r²SCAN run on Ni2Pd4Fe8CuMn (space group I4/mmm) (remark: doubtful: it includes the strain energy of another functional's geometry) finished: ΔE_mix vs. P4/mmm MnFe4Pd2Ni and P4/mmm CuFe4Pd2Ni = 35.68 meV atom⁻¹
MGGAC run on AuKRbP (space group Amm2) finished: calculated largest energy gap near the Fermi level = 1.302 eV, calculated electronic gap between occupied and empty levels = 1.302 eV
optPBE-vdW run on Ni5GeS2 (space group I4/mmm) finished: DOS within ~0.4 eV of E_F = 0.596 states/eV per atom
GGA-PBEsol run on Zn3Pt (space group Pmmn), Pd(Pt), substitution level 1/8 finished: DOS within ~0.4 eV of E_F = 0.273 states/eV per atom